With M05, we obtain for tetragonal K2NaLaF6 (No. 87) a calculated direct band gap of 9.267 eV.
With MVS, we obtain for rhombohedral Zn3InAlSe6 (No. 146) (+3% biaxial strain in the (0001) plane) a calculated direct band gap of 2.370 eV.